Simulation summary

PtAu2Sn4 (C2/m, monoclinic) was studied in r2SCAN, where its interband ε2 (0.5 eV) equals 61, its interband ε2 (0.75 eV) equals 41, its interband ε2 (1 eV) equals 38, its interband ε2 (1.25 eV) equals 35, its interband ε2 (1.5 eV) equals 28 and its interband ε2 (2 eV) equals 24.
Within r2SCAN, Sc6BiAs2S3 (C2/m) is found to have an interband ε2 (3 eV) of 9.4 and an interband ε2 (5 eV) of 8.1.
Within r2SCAN, Zn7Ga3 (C2/m, monoclinic) is found to have an interband ε2 (3 eV) of 16 and an interband ε2 (5 eV) of 2.1.
Within r2SCAN+rVV10, PbSn2Po3 (Immm, orthorhombic) is found to have an interband ε2 (0.5 eV) of 18, an interband ε2 (0.75 eV) of 31, an interband ε2 (1 eV) of 55, an interband ε2 (1.25 eV) of 101, an interband ε2 (1.5 eV) of 107 and an interband ε2 (2 eV) of 38.
Within r2SCAN, ordered Hf0.5Zr0.5Si (P21/m, monoclinic) is found to have an interband ε2 (0.5 eV) of 61, an interband ε2 (0.75 eV) of 48, an interband ε2 (1 eV) of 39, an interband ε2 (1.25 eV) of 31, an interband ε2 (1.5 eV) of 26 and an interband ε2 (2 eV) of 19.
Within r2SCAN, Pd8B2Sb (C2/m, monoclinic) is found to have an interband ε2 (3 eV) of 10 and an interband ε2 (5 eV) of 6.7.
Within r2SCAN, TaWRh6 (P4/mmm, tetragonal) is found to have an interband ε2 (3 eV) of 34 and an interband ε2 (5 eV) of 10.
LiPb2SbS4 (Imma, orthorhombic) was studied in r2SCAN, where its interband ε2 (0.5 eV) equals 2.8, its interband ε2 (0.75 eV) equals 3.7, its interband ε2 (1 eV) equals 5.6, its interband ε2 (1.25 eV) equals 8.0, its interband ε2 (1.5 eV) equals 11 and its interband ε2 (2 eV) equals 17.
Sr2CaLaIr (P4/mmm, tetragonal) was studied in r2SCAN, where its interband ε2 (0.5 eV) equals 31, its interband ε2 (0.75 eV) equals 34, its interband ε2 (1 eV) equals 28, its interband ε2 (1.25 eV) equals 19, its interband ε2 (1.5 eV) equals 16 and its interband ε2 (2 eV) equals 11.
Within r2SCAN+rVV10, TlSn2Cl6 (C2/m, monoclinic) is found to have an interband ε2 (0.5 eV) of 0.00, an interband ε2 (0.75 eV) of 0.00, an interband ε2 (1 eV) of 0.00, an interband ε2 (1.25 eV) of 0.05, an interband ε2 (1.5 eV) of 0.22 and an interband ε2 (2 eV) of 0.04.
ordered AuSb0.5As0.5 (R-3m, rhombohedral) was studied in r2SCAN, where its interband ε2 (3 eV) equals 9.8 and its interband ε2 (5 eV) equals 4.1.
CaPd9Sn2 (P4/mmm, tetragonal) was studied in r2SCAN, where its interband ε2 (3 eV) equals 11 and its interband ε2 (5 eV) equals 6.3.
Within r2SCAN, RuRh4In5 (P4/mmm, tetragonal) is found to have an interband ε2 (0.5 eV) of 37, an interband ε2 (0.75 eV) of 27, an interband ε2 (1 eV) of 26, an interband ε2 (1.25 eV) of 22, an interband ε2 (1.5 eV) of 19 and an interband ε2 (2 eV) of 16.
Within r2SCAN, Fr3ZnF6 (Fm-3m, cubic) is found to have an interband ε2 (3 eV) of 0.68 and an interband ε2 (5 eV) of 0.01.
CrB-type ScSi was studied in r2SCAN, where its interband ε2 (3 eV) equals 15 and its interband ε2 (5 eV) equals 12.
Within r2SCAN, MgHfPdPt (F-43m, cubic) is found to have an interband ε2 (3 eV) of 7.2 and an interband ε2 (5 eV) of 8.7.
Sr3LaPd8 (R3m, rhombohedral) was studied in r2SCAN, where its interband ε2 (0.5 eV) equals 24, its interband ε2 (0.75 eV) equals 21, its interband ε2 (1 eV) equals 29, its interband ε2 (1.25 eV) equals 26, its interband ε2 (1.5 eV) equals 27 and its interband ε2 (2 eV) equals 23.
Within r2SCAN+rVV10, Ba2NiAuAs2 (P-6m2) is found to have an interband ε2 (3 eV) of 6.0 and an interband ε2 (5 eV) of 6.9.
Within r2SCAN, Sc2VC3 (Pbam, orthorhombic) is found to have an interband ε2 (3 eV) of 9.9 and an interband ε2 (5 eV) of 9.1.
LaMgPd2Ga (I-4m2) was studied in r2SCAN, where its interband ε2 (0.5 eV) equals 93, its interband ε2 (0.75 eV) equals 68, its interband ε2 (1 eV) equals 39, its interband ε2 (1.25 eV) equals 28, its interband ε2 (1.5 eV) equals 15 and its interband ε2 (2 eV) equals 10.
Within r2SCAN, thiospinel CuTi2S4 (Fd-3m, cubic) is found to have an interband ε2 (3 eV) of 6.0 and an interband ε2 (5 eV) of 8.6.
Y3Pt2Au (P4/mmm, tetragonal) was studied in r2SCAN, where its interband ε2 (3 eV) equals 5.9 and its interband ε2 (5 eV) equals 12.
ordered Hf0.5Zr0.5Ni (Amm2, orthorhombic) was studied in r2SCAN, where its interband ε2 (0.5 eV) equals 66, its interband ε2 (0.75 eV) equals 57, its interband ε2 (1 eV) equals 45, its interband ε2 (1.25 eV) equals 34, its interband ε2 (1.5 eV) equals 26 and its interband ε2 (2 eV) equals 20.
Au2NiAl (P4/mmm) was studied in r2SCAN, where its interband ε2 (3 eV) equals 14 and its interband ε2 (5 eV) equals 6.8.